DFT results

We ran r2SCAN+rVV10 on RhPt₂ (P-3m1) and found that its mean atomic volume is 14.7 Å^3/atom.
We ran r2SCAN+rVV10 on CrW₆Mo₇Te₂₈ (P-6) and found that its mean atomic volume is 25.7 Å^3/atom.
When NaZr₄Al₃C₅Sb₂ (P-6m2) is calculated with r2SCAN, the mean atomic volume is 15.4 Å^3/atom.
When YBi₃O₆ (R3) is calculated with SCAN, the mean atomic volume is 17.0 Å^3/atom.